Simulation summary

Cu2Ni2InSb in Imm2, orthorhombic (1:1 superlattice) was studied in r2SCAN, where its Ni–neighbour distance averaged over the 6 closest atoms equals 2.505 angstrom. SrNiPtGe in P2/c, monoclinic (2:2 superlattice) was studied in r2SCAN, where its Ni–neighbour distance averaged over the 6 closest atoms equals 2.464 angstrom and its Pt–neighbour distance averaged over the 6 closest atoms equals 2.612 angstrom.